DFT results

formula & space group & method & remark & result \\
\hline
GaCrSe3 & P21/m & r²SCAN+rVV10 & - & geometric thickness of one layer (without vdW radii) 7.19 Å; lattice strain on going from bulk to free-standing monolayer 0.0 %; repeat distance per layer in the bulk 10.00 Å; shortest interlayer contact 3.80 Å \\
HfCuBi & I4/mmm & r²SCAN+rVV10 & - & geometric thickness of one layer (without vdW radii) 9.11 Å; lattice strain on going from bulk to free-standing monolayer 0.0 %; repeat distance per layer in the bulk 13.31 Å; shortest interlayer contact 4.19 Å \\
AsCuTe$_{2}$ & Pnma & r²SCAN+rVV10 & - & geometric thickness of one layer (without vdW radii) 5.47 Å; repeat distance per layer in the bulk 7.77 Å; shortest interlayer contact 3.28 Å \\
Hf5P2Te4 & R-3m & r²SCAN+rVV10 & - & geometric thickness of one layer (without vdW radii) 17.00 Å; lattice strain on going from bulk to free-standing monolayer 0.0 %; repeat distance per layer in the bulk 20.38 Å; shortest interlayer contact 4.02 Å \\
BaCu$_{3}$Sr & P3m1 & r²SCAN+rVV10 & - & geometric thickness of one layer (without vdW radii) 5.05 Å; lattice strain on going from bulk to free-standing monolayer 0.2 %; repeat distance per layer in the bulk 8.98 Å; shortest interlayer contact 4.54 Å \\
O$_{4}$SeTe & Pmmn & r²SCAN+rVV10 & - & geometric thickness of one layer (without vdW radii) 2.47 Å; repeat distance per layer in the bulk 4.10 Å; shortest interlayer contact 3.07 Å \\
PtTe$_{6}$Ti$_{2}$ & P$\bar{3}$1m & r²SCAN+rVV10 & - & geometric thickness of one layer (without vdW radii) 3.35 Å; lattice strain on going from bulk to free-standing monolayer -0.4 %; repeat distance per layer in the bulk 6.78 Å; shortest interlayer contact 4.07 Å \\
Ni2FeTe3 & P21/m & r²SCAN+rVV10 & - & geometric thickness of one layer (without vdW radii) 3.92 Å; repeat distance per layer in the bulk 6.64 Å; shortest interlayer contact 3.79 Å \\
NiPdTe$_{2}$ & Immm & r²SCAN+rVV10 & - & geometric thickness of one layer (without vdW radii) 3.52 Å; repeat distance per layer in the bulk 6.10 Å; shortest interlayer contact 3.78 Å \\
NaSCN·2H$_{2}$O & P$\bar{1}$ & r²SCAN+rVV10 & - & geometric thickness of one layer (without vdW radii) 4.65 Å; repeat distance per layer in the bulk 5.96 Å; shortest interlayer contact 1.88 Å \\
calcium hypophosphite & C2/c & r²SCAN+rVV10 & - & geometric thickness of one layer (without vdW radii) 6.48 Å; repeat distance per layer in the bulk 7.31 Å; shortest interlayer contact 2.29 Å \\
C$_{7}$H$_{7}$ClCuN & P2$_{1}$/c & r²SCAN+rVV10 & - & geometric thickness of one layer (without vdW radii) 5.66 Å; repeat distance per layer in the bulk 4.95 Å; shortest interlayer contact 2.60 Å \\
BaNi$_{2}$ & P2$_{1}$/m & r²SCAN+rVV10 & - & geometric thickness of one layer (without vdW radii) 4.73 Å; repeat distance per layer in the bulk 8.90 Å; shortest interlayer contact 5.05 Å \\
CrNbSe$_{4}$ & P2/m & r²SCAN+rVV10 & - & geometric thickness of one layer (without vdW radii) 3.18 Å; lattice strain on going from bulk to free-standing monolayer 0.0 %; repeat distance per layer in the bulk 6.34 Å; shortest interlayer contact 3.76 Å \\
Ag$_{4}$Br$_{5}$F$_{2}$ & C2/m & r²SCAN+rVV10 & - & geometric thickness of one layer (without vdW radii) 7.37 Å; lattice strain on going from bulk to free-standing monolayer -0.3 %; repeat distance per layer in the bulk 10.50 Å; shortest interlayer contact 3.28 Å \\
AsCaClMg & R$\bar{3}$m & r²SCAN+rVV10 & - & geometric thickness of one layer (without vdW radii) 9.78 Å; lattice strain on going from bulk to free-standing monolayer -0.8 %; repeat distance per layer in the bulk 12.13 Å; shortest interlayer contact 3.52 Å \\
aluminum arsenite & R$\bar{3}$ & r²SCAN+rVV10 & - & geometric thickness of one layer (without vdW radii) 3.74 Å; lattice strain on going from bulk to free-standing monolayer 0.0 %; repeat distance per layer in the bulk 6.32 Å; shortest interlayer contact 3.75 Å \\
In$_{3}$S$_{4}$ & R$\bar{3}$m & r²SCAN+rVV10 & - & geometric thickness of one layer (without vdW radii) 9.22 Å; lattice strain on going from bulk to free-standing monolayer -0.1 %; repeat distance per layer in the bulk 12.17 Å; shortest interlayer contact 3.71 Å \\
ClH$_{2}$O$_{2}$Yb & Pnma & r²SCAN+rVV10 & - & geometric thickness of one layer (without vdW radii) 5.27 Å; repeat distance per layer in the bulk 6.28 Å; shortest interlayer contact 2.45 Å \\
AuBa$_{6}$Pt$_{2}$ & P$\bar{3}$1m & r²SCAN+rVV10 & - & geometric thickness of one layer (without vdW radii) 3.33 Å; lattice strain on going from bulk to free-standing monolayer 0.6 %; repeat distance per layer in the bulk 7.55 Å; shortest interlayer contact 4.80 Å \\
FeNbTe$_{2}$ & Pmna & r²SCAN+rVV10 & - & geometric thickness of one layer (without vdW radii) 4.68 Å; repeat distance per layer in the bulk 7.40 Å; shortest interlayer contact 3.94 Å \\
C$_{10}$H$_{14}$MnO$_{9}$ & P$\bar{1}$ & r²SCAN+rVV10 & - & geometric thickness of one layer (without vdW radii) 9.11 Å; repeat distance per layer in the bulk 5.05 Å; shortest interlayer contact 1.77 Å \\
FSbSe$_{2}$Sr & P4/nmm & r²SCAN+rVV10 & - & geometric thickness of one layer (without vdW radii) 11.21 Å; lattice strain on going from bulk to free-standing monolayer -0.3 %; repeat distance per layer in the bulk 14.32 Å; shortest interlayer contact 3.49 Å \\
molybdenum difluoride dioxide & Pmc2$_{1}$ & r²SCAN+rVV10 & The exfoliation energy lies outside the usual range, so it may be wrong & geometric thickness of one layer (without vdW radii) 3.55 Å; lattice strain on going from bulk to free-standing monolayer 0.0 %; repeat distance per layer in the bulk 6.38 Å; shortest interlayer contact 2.83 Å \\